Within DFT (PBEsol), CaC2-type BaO$_2$(001) (16.9 Å thick film) is found to have a surface energy of 0.3 J/m2.
Within DFT (PBEsol), Mo substituting for Nb (Mo$_{Nb}$) in HfNbCN in R3m (on 1 of 7 sublattice sites) (remark: doubtful: it includes the strain energy of another functional's geometry) is found to have a substitution energy of 1.5 eV.
Experimentally, AlAs (F-43m) has a formation enthalpy of -116.3 kJ/mol (298.15 K). Within DFT-LDA, wurtzite AlAs in P6$_3$mc is found to have a formation energy of -0.5 eV/atom.
ordered In$_{0.5}$Ga$_{1.5}$O$_3$ in R3 was studied in MACE-MPA-0+D3(BJ) (machine-learned potential), where its volume equals 11 Å³/atom.